r2SCAN+U predicts that MnAl7W8O32 (Cm, monoclinic) has a largest atomic moment of 3.45 μB, a magnetisation of 0.00 T and a lead of parallel spins over the best other order of -25 meV per magnetic atom.
r2SCAN gives Y2Fe2Si2B (C2/m, monoclinic) a largest atomic moment of 1.15 μB, a magnetisation of 0.00 T, a size of the spin polarisation at Fermi level of 0.00 % and a lead of parallel spins over the best other order of -29 meV per magnetic atom.
r2SCAN+U predicts that Li12BiFe4O3(HPO4)3(PO4)4(OH) (P1) (remark: the magnetic order is undecided) has a largest atomic moment of 3.81 μB, a magnetisation of 0.00 T and a lead of parallel spins over the best other order of -6 meV per magnetic atom.
r2SCAN+U gives CuFeO3 (C2/m, monoclinic) (remark: the magnetic order is undecided) a largest atomic moment of 3.79 μB, a magnetisation of 0.00 T, a size of the spin polarisation at Fermi level of 0.00 % and a lead of parallel spins over the best other order of -1 meV per magnetic atom.